Simulation summary

## CuMg2As2O8 (space group P-1, #2), Vac(O)^0 defect (site 4 of 4), 26-atom supercell, referenced to the pure elements
SevenNet-l3i5 (machine-learned potential) results
E_form: 2.66 eV

## CuAgLa2 (space group P4/mmm, #123), (110) surface plane, 5.2 Å thin film
WC results
remark: doubtful: it includes the strain energy of another functional's geometry
surface energy: 0.88 J m-2

## Ti8N4O (space group P-4m2, #115), Cl(N) defect (site 2 of 3), 1 of 8 replaced
AM05+U results
N(E) within ~0.4 eV of EF: 0.616 states/eV per atom

## Cd6SSe2Te3 (space group P-4m2, #115), Cd(Te)^0 defect (site 1 of 2), 24-atom supercell, referenced to the pure elements
PET-OMat-S (machine-learned potential) results
E_form: 2.60 eV

## InAg2 (space group P-62m, #189), Al(In) defect (site 1 of 2), 1 of 9 replaced
DFT (LDA) results
remark: doubtful: it includes the strain energy of another functional's geometry
substitutional energy: -0.25 eV

## Mn3Hf2Ge (space group P6_3/mmc, #194)
SevenNet-0 (machine-learned potential) results
formation energy: -0.42 eV/atom

## Ti8C2N (space group C2/m)
DFT-r2SCAN results
formation energy: -0.75 eV/atom

## BaBiCuS3 (space group Cmcm)
DFT-r2SCAN results
cell volume per atom: 24.1 A^3/atom

## stannite HgCu2SiTe4, Pb(Hg) defect, 1 of 4 replaced
AM05 results
total magnetization of the cell: 0.003 μB
largest on-site spin moment: 0.000 μB

## GeSi3 (space group Pmmn), (100) surface, 5.8 Å film, hydrogen-capped
DFT-PBEsol results
E_vac − E_CBM: 3.36 eV

## AlAu5 (space group P-62m, #189), (10-10) surface plane, 8.6 Å thin film
DFT-HSE06 results
remark: doubtful: it includes the strain energy of another functional's geometry
surface energy: 0.97 J m-2

## ZrSeTe (space group Cm, #8), 2D sheet, N = 2 layers
r²SCAN+rVV10 results
electron work function: 5.08 eV

## Ta5Si3 (space group Fmmm), Cr substituting for Si (9-fold site), 1 in 12
DFT-r2SCAN results
substitutional energy: 3.33 eV

## CoRh2 (space group P-3m1, #164), (10-10) surface plane, 4.6 Å thin film
DFT-r2SCAN results
mean nearest-neighbor separation: 2.487 Å
distance between the top and bottom atomic planes of the slab: 3.580 Å
shortest interatomic contact: 2.353 Å

## Al2Pd2Ti3 (space group R-3m, #166), Al(Ti)^0 defect (next to 6 Al, 4 Pd and 4 Ti), 28-atom simulation cell
DFT-HSE06 results
N(E) within ~0.4 eV of EF: 0.328 states/eV per atom
spin polarisation of the electronic states near the Fermi level: 16.56 %
total magnetization of the cell: 13.42 μB
largest on-site spin moment: 1.299 μB

## Sn2VS6 (space group R-3, #148), 2D sheet, layer number N = 1
DFT-r2SCAN results
remark: doubtful: it includes the strain energy of another functional's geometry
formation energy: -0.58 eV/atom